First-principles data

Task: estimate the DFT-PBEsol result for InB3N4 (P-43m) (+1.5% biaxial strain in the (001) plane).
Answer: mean electron effective mass 1.03 m_e

Q: What does mBJ give for YGaN2 (P3m1) (-1.5% biaxial strain in the (11-20) plane)?
A: The mean electron effective mass is 0.23 m_e.

Task: estimate the DFT-PBEsol result for B1 lithium hydride.
Answer: lattice constant a 3.980 Å, density 0.837 g/cm³ and mean distance to the nearest neighbour 1.990 Å
Measurements on LiH (Fm-3m) find a = 4.086 Å (rock-salt, single crystal, 298 K, 7LiH isotopic composition, x-ray diffraction) and a density of 0.78 g/cm³ (288 to 293 K).

Q: What does DFT-PBEsol give for Ga2AlPAs2 (I-4m2) (remark: doubtful)?
A: The mean electronic relative permittivity is 11.38, the mean lattice thermal conductivity at 300 K is 35.63 W/(m K), the lattice thermal conductivity across the c axis at 300 K is 39.75 W/(m K), the mean lattice thermal conductivity at 300 K with a single isotope of each element is 36.43 W/(m K) and the long-wavelength refractive index (mean over directions) is 3.373.